MnCo2(010) (Cmcm, #63), thickness t = 6.3 Å
functional: HSE06 hybrid DFT
remark: doubtful
electron work function: 4.38 eV

Sc2AgGa2(010) (C2/m, #12), thickness t = 8.5 Å
functional: r²SCAN+SOC
electron work function: 3.99 eV

TaMo6(11-20) (R-3, #148), thickness t = 17.6 Å
functional: HSE06 hybrid DFT
electron work function: 4.23 eV

ZrIrP (P-62m), (10-10) surface, 22.1 Å film
functional: r²SCAN+SOC
electron work function: 3.25 eV